DFT results

## Os2MnSi [Fm-3m]
PBE results
ΔHf: -0.21 eV atom⁻¹

## MnCoNiAl [F-43m]
r²SCAN results
ρ: 7.04 g/cm3
energy above the convex hull of competing phases: -69 meV atom⁻¹
cohesive energy Ec: 4.55 eV atom⁻¹
density of states at the Fermi energy: 0.20 per eV per atom

## RbAgF4 [I4/mcm]
HSE06 results
calculated direct gap Eg^dir: 4.10 eV

## RbKO [P4/nmm]
r²SCAN results
ε∞ (r2SCAN): 3.15

## Si [P41212]
HSE06 results
calculated direct gap Eg^dir: 2.25 eV
expt.: Si (diamond, Fd-3m): smallest direct gap = 3.4 eV (approximate)

## BaPb2F6 [I4/mmm]
r²SCAN results
ρ: 6.79 g/cm3
energy above the convex hull of competing phases: 6 meV atom⁻¹
cohesive energy Ec: 4.53 eV atom⁻¹

## Hg2Te2O7 [Imm2]
r²SCANh results
net magnetic moment μ: 0.00 μ_B/atom

## ScZrCu2 [P4/mmm]
r²SCAN results
volume: 17.1 Å^3/atom

## Cu3Au2O6 [C2]
HSE06 results
calculated direct gap Eg^dir: 1.79 eV

## Fe4RuRh3 [P4/mmm]
r²SCAN results
largest site-resolved magnetic moment: 3.47 μ_B
spin polarization ratio at the Fermi energy (absolute value): 53 %
energy advantage of parallel spin alignment over the best alternative arrangement: 23 meV per magnetic atom

## Mg2CrPt3 [P4/mmm]
r²SCAN results
largest site-resolved magnetic moment: 3.16 μ_B
magnetisation μ0M: 0.00 T
spin polarization ratio at the Fermi energy (absolute value): 0.0 %
energy advantage of parallel spin alignment over the best alternative arrangement: -256.9 meV per magnetic atom

## Ra2SrMoO6 [R-3]
HSE06 results
calculated direct gap Eg^dir: 3.61 eV
ρ: 7.51 g/cm3
energy above the convex hull of competing phases: -48 meV atom⁻¹